Calculated properties

a-InGaZnO₄ model prepared by cooling at 3 K/ps, O atom (neighbours Zn at 1.96 Å (which has 5 O), Zn at 1.99 Å (4 O), Zn at 2.00 Å (4 O), In at 2.21 Å (6 O)), defect-free, quenched sample 6, 1 eV broadening, energy scale calibrated to ZnO's measured peak
functional: r2SCAN with a full core hole
remark: not checked against measurements; a learned potential made the glass
O K-edge σ_abs at peak 1 of 3: 1.01 Mb
σ_abs at O K-edge peak 2 of 3: 0.76 Mb
peak absorption cross section σ_peak at the oxygen K edge (3rd peak out of 3): 0.80 Mb